compound & space group & case & functional & remark & result & expt. \\
\hline
Ga₂AgNaS₄ & I4̄2m & - & r²SCAN & without LO-TO splitting & top optical phonon 356 cm-1 & - \\
In₃PO₇ & R3m & - & GGA-PBEsol & without LO-TO splitting & top optical phonon 1020 cm-1 & - \\
In₄BSb₅ & Imm2 & (001)-plane biaxial strain: +0.5% & r²SCAN & - & volume 31.4 Å³/atom & - \\
Ca3SnSe4 & P4/mmm & -1.6% biaxial strain in the (001) plane & GGA-PBEsol & - & energy relative to the unstrained cell 6.026 meV/atom; mean in-plane stress, positive in tension -2.451 GPa & - \\
ZrAu₃NaTe₄ & P4̄3m & - & AM05+SOC & doubtful: it includes the strain energy of another functional's geometry & energy of formation -0.44 eV/atom & - \\
ordered SnS₁.₇₅Se₀.₂₅ & R3m & P = 1.5 GPa & r²SCAN & - & lowest optical phonon at the zone centre (negative if imaginary) 60.83 cm⁻¹; mean lattice thermal conductivity at 300 K 6.448 W/(m K); lattice thermal conductivity across the c axis at 300 K 6.287 W/(m K); lattice thermal conductivity along the c axis at 300 K 6.769 W/(m K); mean lattice thermal conductivity at 300 K with a single isotope of each element 6.560 W/(m K) & - \\
Cu₄Pt₅ & I4/mmm & - & EAM (force field) & - & lowest optical phonon at the zone centre (negative if imaginary) 92.19 cm⁻¹ & - \\
PtZnAg2 & P-6m2 & on the lattice of PtAuAg2 & SOGGA & doubtful & mean Fermi velocity 8.483 10⁵ m/s & - \\
Ga4Se3S5 & P1 & - & r²SCAN & - & volume 24.1 Å³/atom & - \\
GaBAs₂ & R3m & P = 7.5 GPa & MACE-MPA-0 (machine-learned potential) & - & volume 17.2 Å³/atom & - \\
Rh₆MoTa & P6̄m2 & - & r²SCAN & - & density of states within about 0.2 eV of the Fermi level 0.698 states/eV per atom & - \\
KRbCdSnCl6 & R3 & - & DD-r2SCANH & - & computed band gap 4.33 eV & - \\
Ruddlesden–Popper Ti₂Sr₃O₇ & I4/mmm & (001)-plane biaxial strain: -1.6% & r²SCAN & - & static permittivity 58.3 & unstrained Ti2Sr3O7 (I4/mmm): static permittivity 57.9 (ceramic, at 2.5 GHz) \\
Rb2VMnF6 & Fm-3m & - & MACE-MPA-0 (machine-learned potential) & - & shear modulus (Hill average) 32.65 GPa; Young's modulus (Hill average) 81.80 GPa; elastic constant C11 99.16 GPa; elastic constant C12 33.10 GPa; elastic constant C44 32.40 GPa; Poisson's ratio (Hill average) 0.253 & - \\
Sn₃Ge₃Se₂S₂Te₂ & Cm & - & PET-OMAD-S (machine-learned potential) & - & energy of formation -0.28 eV/atom & - \\
MgPb2SnSe4 & C2/m & - & GGA-PBEsol & without LO-TO splitting & top optical phonon 198 cm-1 & - \\
HfWNbC3 & I4mm & - & r²SCAN & - & density of states within about 0.2 eV of the Fermi level 0.370 states/eV per atom; Drude plasma energy (mean over directions) 6.094 eV; Drude plasma energy (in the basal plane) 6.596 eV; Drude plasma energy (along c) 4.938 eV; resistivity times mean free path, ρλ (mean over directions) 9.060 10⁻¹⁶ Ω m²; resistivity times mean free path, ρλ (in the basal plane) 7.911 10⁻¹⁶ Ω m² & - \\
L12 Pd₃Fe & Pm3̄m & (110)-plane biaxial strain: +1.5% & HSE & - & computed band gap 0.00 eV & unstrained Pd3Fe (Pm-3m): band gap 0 eV (a metal, no gap) \\
SnAl₃Pd₂ & Pn3̄m & - & GGA-PBEsol & - & bulk modulus 117 GPa & - \\
FeSi & Pm-3m & +2% biaxial strain in the (001) plane & TPSS & - & density of states within about 0.2 eV of the Fermi level 0.336 states/eV per atom & - \\
ordered Mg₁.₅Zn₀.₅SiO₄ & Cm & - & r²SCAN & - & volume 8.7 Å³/atom & - \\
Cu2ThSb2 & P-3m1 & - & GGA-PBEsol & without LO-TO splitting & top optical phonon 220 cm-1 & - \\
Ga2AlPN2 & P3m1 & - & GGA-PBEsol & without LO-TO splitting & top optical phonon 704 cm-1 & - \\
Au₃PdTa₂ & P4mm & - & r2SCAN+SOC & - & density of states within about 0.2 eV of the Fermi level 0.573 states/eV per atom & - \\
SnCo₂Ge₂ & P3̄m1 & - & r²SCAN & - & lowest optical phonon at the zone centre (negative if imaginary) 42.57 cm⁻¹ & - \\
KNaZrCl6 & I-4 & - & LDA & - & mean electron mass 1.86 m_e & - \\
Ba₃Sb₂O₈ & R3̄m & (0001)-plane biaxial strain: +2.4% & GGA-PBEsol & - & volume 17.7 Å³/atom & - \\
Hf₃Si₄C₇ & R3m & - & SevenNet-0 (machine-learned potential) & - & energy of formation -0.19 eV/atom & - \\
half-Heusler NiTiSi & - & - & GGA-PBEsol & - & bulk modulus 170 GPa & - \\
CuC2N3 & Cmcm & -1% biaxial strain in the (001) plane & HSE06+D3 & - & computed smallest direct gap 4.030 eV & - \\
ordered In₀.₄Al₀.₆As₀.₆P₀.₄ & R3m & - & PBEsol+SOC & - & computed smallest direct gap 1.181 eV & - \\
Mn₂WSi & Fm3̄m & - & r²SCAN & - & lattice constant a 5.755 Å; density 11.22 g/cm³; mean distance to the nearest neighbour 2.492 Å & - \\